Computed values

1. Zr2RhPt in Amm2: r2SCAN PDOS(EF) of zirconium 4d orbitals per eV per atom of Zr 0.97, PDOS(EF) of rhodium 4d orbitals per eV per atom of Rh 0.25, PDOS(EF) of platinum 5d orbitals per eV per atom of Pt 0.15
2. Ti8Ta2Rh in C2/m: r2SCAN PDOS(EF) of titanium 3d orbitals per eV per atom of Ti 0.98, PDOS(EF) of tantalum 5d orbitals per eV per atom of Ta 0.66, PDOS(EF) of rhodium 4d orbitals per eV per atom of Rh 0.17
3. CaScPt2Ga4 in Amm2: r2SCAN PDOS(EF) of calcium 3d orbitals per eV per atom of Ca 0.34, PDOS(EF) of scandium 3d orbitals per eV per atom of Sc 0.87, PDOS(EF) of platinum 5d orbitals per eV per atom of Pt 0.21, PDOS(EF) of gallium 4s orbitals per eV per atom of Ga 0.040, PDOS(EF) of gallium 4p orbitals per eV per atom of Ga 0.34
4. NbV5Sn2 in P-4m2: r2SCAN PDOS(EF) of niobium 4d orbitals per eV per atom of Nb 0.89, PDOS(EF) of vanadium 3d orbitals per eV per atom of V 0.92, PDOS(EF) of tin 5s orbitals per eV per atom of Sn 0.015, PDOS(EF) of tin 5p orbitals per eV per atom of Sn 0.16
5. Ti2Nb6Sn in C2/m: r2SCAN PDOS(EF) of titanium 3d orbitals per eV per atom of Ti 1.27, PDOS(EF) of niobium 4d orbitals per eV per atom of Nb 0.91, PDOS(EF) of tin 5s orbitals per eV per atom of Sn 0.033, PDOS(EF) of tin 5p orbitals per eV per atom of Sn 0.27
6. ZrRhIn5 in P4/mmm: r2SCAN PDOS(EF) of zirconium 4d orbitals per eV per atom of Zr 0.83, PDOS(EF) of rhodium 4d orbitals per eV per atom of Rh 0.32, PDOS(EF) of indium 5s orbitals per eV per atom of In 0.062, PDOS(EF) of indium 5p orbitals per eV per atom of In 0.19
7. AgBr2 in C2/m: r2SCAN+rVV10 PDOS(EF) of silver 4d orbitals per eV per atom of Ag 0.53, PDOS(EF) of bromine 4p orbitals per eV per atom of Br 0.73
8. La2Pd4Ge3Bi in P-4m2: r2SCAN PDOS(EF) of bismuth 6p orbitals per eV per atom of Bi 0.32
9. SrCuSi in P63/mmc: r2SCAN PDOS(EF) of strontium 4d orbitals per eV per atom of Sr 0.40, PDOS(EF) of copper 3d orbitals per eV per atom of Cu 0.23, PDOS(EF) of silicon 3p orbitals per eV per atom of Si 1.08
10. VNiZn2 in P4/mmm: r2SCAN PDOS(EF) of vanadium 3d orbitals per eV per atom of V 0.42, PDOS(EF) of nickel 3d orbitals per eV per atom of Ni 0.31, PDOS(EF) of zinc 3d orbitals per eV per atom of Zn 0.006
11. CuNb2Se4 in P3m1: r2SCAN+rVV10 PDOS(EF) of copper 3d orbitals per eV per atom of Cu 0.085, PDOS(EF) of niobium 4d orbitals per eV per atom of Nb 1.10, PDOS(EF) of selenium 4p orbitals per eV per atom of Se 0.13
12. Ti2AlGe3 in Amm2: r2SCAN PDOS(EF) of titanium 3d orbitals per eV per atom of Ti 0.67, PDOS(EF) of aluminum 3p orbitals per eV per atom of Al 0.11, PDOS(EF) of germanium 4s orbitals per eV per atom of Ge 0.010, PDOS(EF) of germanium 4p orbitals per eV per atom of Ge 0.080
13. ruthenium trioxide in P6322: r2SCAN PDOS(EF) of ruthenium 4d orbitals per eV per atom of Ru 0.59, PDOS(EF) of oxygen 2p orbitals per eV per atom of O 0.23
14. Ni3Pt2 in P21/m: r2SCAN PDOS(EF) of nickel 3d orbitals per eV per atom of Ni 0.75, PDOS(EF) of platinum 5d orbitals per eV per atom of Pt 0.58
15. Sc3ZrO6 in P21/m: r2SCAN PDOS(EF) of scandium 3d orbitals per eV per atom of Sc 0.072, PDOS(EF) of zirconium 4d orbitals per eV per atom of Zr 0.31, PDOS(EF) of oxygen 2p orbitals per eV per atom of O 0.012
16. Mg3PdCu in Cmcm: r2SCAN PDOS(EF) of palladium 4d orbitals per eV per atom of Pd 0.13, PDOS(EF) of copper 3d orbitals per eV per atom of Cu 0.058